DFT results

Within r²SCAN+rVV10, the reaction O-Sn(NMe2)3* + NH2 → O-Sn(NMe2)2(NMeCH2)* + NH3 (hydrogen abstraction by a radical; following O-H* + Sn(NMe2)4 → O-Sn(NMe2)3* + HNMe2; the grafted Sn is bonded to one O of the surface) on α-cristobalite SiO2(101) with 4.9 single silanols per nm² (1.63 nm² cell) is found to have a d(N–H) at the TS (bond formed) of 1.62 Å, a R(C-H) in the transition-state geometry, bond broken of 1.17 Å and a lower bound on the TS imaginary frequency of 66 cm⁻¹. Within HSE06, an oxygen–indium divacancy (V_O–V_In) in monoclinic InGaZnO4 (P2/m) (ordered cation sublattice, sites In(6 O, d̄ = 2.19 Å) and O(3 In + 1 Zn, d̄ = 2.12 Å), M = 1 μB at q = 0 and 0 μB at q = -1) (remark: from an extrapolated curve; such barriers missed their lab check, and real ones can be far lower) is found to have a ΔE_b for e⁻ capture (Marcus), initial charge state 0 of 0.14 eV, a classical barrier to hole trapping by the defect in charge state -1, from configuration-coordinate curves of 0.00 eV and a Marcus activation energy for hole capture by the defect in charge state -1 of 0.00 eV.